{"compound": "hexagonal Tl3OI", "space_group": "P63/mmc", "method": "r²SCAN+rVV10", "mean Bader basin volume (Tl) [Å³]": 28.8, "mean Bader basin volume (O) [Å³]": 13.5, "mean Bader basin volume (I) [Å³]": 42.9}
{"compound": "monoclinic Y4Ni2InSi4", "space_group": "C2/m", "method": "r2SCAN", "electrons per atom (filled shells, In 5p)": 2.1, "band centre from the Fermi level (filled shells, In 5p) [eV]": -2.79, "electrons per atom (filled shells, Si 3p)": 3.0, "band centre from the Fermi level (filled shells, Si 3p) [eV]": -2.94}
{"compound": "monoclinic Y6SnGe2S3", "space_group": "C2/m", "method": "r2SCAN", "interband ε2 (0.5 eV)": 25, "interband ε2 (0.75 eV)": 14, "interband ε2 (1 eV)": 13, "interband ε2 (1.25 eV)": 14, "interband ε2 (1.5 eV)": 12, "interband ε2 (2 eV)": 9.6}
{"compound": "BaCuAmS3", "space_group": "Cmcm", "method": "r2SCAN", "band centre from the Fermi level (filled shells, Am 5f) [eV]": -0.81, "electrons per atom (filled shells, S 3p)": 4.9, "band centre from the Fermi level (filled shells, S 3p) [eV]": -3.10}
{"compound": "tetragonal NaZnSb", "space_group": "P4/nmm", "method": "r2SCAN", "calculated band gap [eV]": 0.00}
{"compound": "rhombohedral TiGeO3", "space_group": "R-3", "method": "r²SCAN+U+rVV10", "bulk over shear modulus": 1.69, "longitudinal sound speed [km/s]": 4.66, "transverse sound speed [km/s]": 2.68, "mean sound speed [km/s]": 2.98, "Debye temperature [K]": 369, "minimum lattice thermal conductivity [W/(m K)]": 0.97}
{"compound": "orthorhombic ordered Cs0.5Li0.5GdS2", "space_group": "Cmcm", "method": "r²SCAN+rVV10", "mean Bader basin volume (Cs) [Å³]": 33.9, "mean Bader basin volume (Li) [Å³]": 3.3, "mean Bader basin volume (Gd) [Å³]": 17.2, "mean Bader basin volume (S) [Å³]": 32.2}
{"compound": "tetragonal Mg2Pd8Zn", "space_group": "P4/mmm", "method": "r2SCAN", "resistivity times mean free path along worst axis [×10⁻¹⁶ Ω m²]": 14.3}
{"compound": "hexagonal In2(HPO3)3", "space_group": "P63/m", "method": "r²SCAN shifted to the HSE06 gap", "refractive index at 589 nm (across c)": 1.60, "refractive index at 589 nm (along c)": 1.62}
{"compound": "tetragonal Nb5VMo4", "space_group": "P4/mmm", "method": "r2SCAN", "states at the Fermi level [per eV per atom]": 0.76}
{"compound": "monoclinic Rb3La2BiSe6", "space_group": "C2/m", "method": "r²SCAN+rVV10 shifted to the HSE06 gap", "refractive index at 589 nm (perpendicular to the ab plane)": 2.46, "refractive index at 589 nm (along b)": 2.69, "refractive index at 589 nm (along a)": 2.69}
{"compound": "monoclinic RbTl2PaSe4", "space_group": "P2/m", "method": "r²SCAN+rVV10", "volume [Å³/atom]": 32.1}
{"compound": "hexagonal HfCu2Zn", "space_group": "P63/mmc", "method": "r2SCAN", "states at the Fermi level per eV per atom of its element (Hf 5d)": 1.09, "states at the Fermi level per eV per atom of its element (Cu 3d)": 0.12, "states at the Fermi level per eV per atom of its element (Zn 3d)": 0.012}
{"compound": "tetragonal C14H24FeKN8", "space_group": "I4/m", "method": "r²SCAN+rVV10", "net magnetic moment [μB/atom]": 0.02}
{"compound": "orthorhombic RbSeH·H2O", "space_group": "Cmc21", "method": "r²SCAN+rVV10", "nearest neighbours (O–H) [Å]": 0.99, "nearest neighbours (H–Se) [Å]": 1.47, "nearest neighbours (Rb–O) [Å]": 3.04}
{"compound": "orthorhombic Sr2YNi2AlO7", "space_group": "Ima2", "method": "r²SCAN+U", "bulk modulus [GPa]": 119}
{"compound": "hexagonal SrZnSi", "space_group": "P63/mmc", "method": "r2SCAN", "interband ε2 (0.5 eV)": 12, "interband ε2 (0.75 eV)": 4.8, "interband ε2 (1 eV)": 6.0, "interband ε2 (1.25 eV)": 9.9, "interband ε2 (1.5 eV)": 12, "interband ε2 (2 eV)": 19}
{"compound": "monoclinic La2HgC2", "space_group": "C2/c", "method": "r2SCAN", "states at the Fermi level per eV per atom of its element (La 5d)": 0.46, "states at the Fermi level per eV per atom of its element (La 4f)": 0.071, "states at the Fermi level per eV per atom of its element (Hg 5d)": 0.010, "states at the Fermi level per eV per atom of its element (C 2p)": 0.16}
{"compound": "monoclinic CuVO3", "space_group": "Cm", "method": "r²SCAN + spin-orbit coupling", "valence spin splitting [meV]": 52, "conduction spin splitting [meV]": 42}
{"compound": "YIrCuSi2", "space_group": "I-4m2", "method": "r2SCAN", "formation energy [eV/atom]": -0.83}
{"compound": "monoclinic Tl3AsCl6", "space_group": "P21/c", "method": "r²SCAN+rVV10", "volume [Å³/atom]": 28.9}
{"compound": "tetragonal Ba3Zn2", "space_group": "P4/mmm", "method": "r2SCAN", "elastic constant (C11) [GPa]": 35.5, "elastic constant (C12) [GPa]": 7.3, "elastic constant (C13) [GPa]": 8.5, "elastic constant (C33) [GPa]": 29.6, "elastic constant (C44) [GPa]": 11.1, "elastic constant (C66) [GPa]": 11.9}
{"compound": "Ag6NpCl12", "space_group": "R-3", "method": "r²SCAN+U", "states at the Fermi level per eV per atom of its element (Ag 4d)": 0.35, "states at the Fermi level per eV per atom of its element (Np 6d)": 0.021, "states at the Fermi level per eV per atom of its element (Np 5f)": 0.045, "states at the Fermi level per eV per atom of its element (Cl 3p)": 0.22}
{"compound": "cubic GdPdBi", "space_group": "F-43m", "method": "r²SCAN+rVV10 shifted to the HSE06 gap", "refractive index at long wavelengths": 4.43, "electronic permittivity": 19.6, "refractive index at 589 nm": 4.53, "onset of direct absorption at 1 per μm [eV]": 0.57, "calculated onset above band gap [eV]": 0.23, "onset of direct absorption at 10 per μm [eV]": 1.17}